With r2SCAN+rVV10, we obtain for NbCs2Se2S (space group C2/m) a calculated smallest direct band-gap energy Eg,dir of 1.35 eV.
With HSE06 hybrid DFT, we obtain for C12H32Se2Si4 (space group P-1) a calculated smallest direct band-gap energy Eg,dir of 4.73 eV and a calculated band gap including spin-orbit coupling of 4.52 eV.
With HSE06 hybrid DFT, we obtain for C17H15NO4S (space group P-1) a calculated smallest direct band-gap energy Eg,dir of 3.80 eV and a calculated band gap including spin-orbit coupling of 3.77 eV.
With r2SCAN+U, we obtain for NiTe2O5 (space group Pnma) a calculated smallest direct band-gap energy Eg,dir of 3.10 eV and a calculated band gap including spin-orbit coupling of 3.04 eV.
Calculations on olivine-type InLiSiO4 with HSE06 hybrid DFT yield a calculated smallest direct band-gap energy Eg,dir of 5.10 eV and a calculated band gap including spin-orbit coupling of 5.08 eV.
Calculations on AgKRbAs (space group Ama2) with HSE06 hybrid DFT yield a calculated smallest direct band-gap energy Eg,dir of 1.91 eV and a calculated band gap including spin-orbit coupling of 1.83 eV.
Calculations on ZrHfSrRaO6 (space group P21/m) with r2SCAN meta-GGA yield a calculated smallest direct band-gap energy Eg,dir of 4.11 eV and a calculated band gap including spin-orbit coupling of 4.05 eV.
Calculations on CrCa2AsO6 (space group P21/m) with HSE06 hybrid DFT yield a calculated smallest direct band-gap energy Eg,dir of 3.23 eV.
With HSE06 hybrid DFT, we obtain for Cu8Fe2O21P4 (space group C2) a calculated smallest direct band-gap energy Eg,dir of 2.38 eV.
With HSE06 hybrid DFT, we obtain for cubic chromium(III) nitride a calculated smallest direct band-gap energy Eg,dir of 1.87 eV.
With HSE06 hybrid DFT, we obtain for CsFeGaF6 (space group C2) a calculated smallest direct band-gap energy Eg,dir of 3.81 eV.
Calculations on WOsCsO6 (space group Imma) with r2SCAN meta-GGA yield a calculated smallest direct band-gap energy Eg,dir of 0.87 eV and a calculated band gap including spin-orbit coupling of 0.34 eV.